Formula  Case  Theory  Unit-cell edge length a [Å]  Lattice constant c [Å]  Mean distance between the dopant and its 4 nearest neighbours [Å]  Change in cell volume per atom [%]
chalcopyrite GaLiSe2  zinc replacing lithium (ZnLi), substitution level 1/8  r²SCAN  5.869  10.95  2.478  1.039